First-principles data

## Zn2SrAs2, slab cut parallel to the (100) plane, thickness ≈ 8 Å, indices referred to the ordered cell, P substituted for the outermost As
DFT (LDA) results
E_vac − E_VBM: 3.4 eV

## Zn3AgPt12 (No. 123), neutral Zn on the Pt site (Zn_Pt) (site 2 of 5), 32-atom simulation cell, with respect to the elemental phases
DFT-PBEsol results
formation energy: -0.6 eV

## MgCu2In (Fm-3m), (110) surface, 11.1 Å film
DFT-HSE06 results
remark: doubtful: it includes the strain energy of another functional's geometry
surface energy per unit area: 0.9 J m-2

## CoHfSi3 (No. 65)
DFT-PBEsol results
E_form: -0.7 eV/atom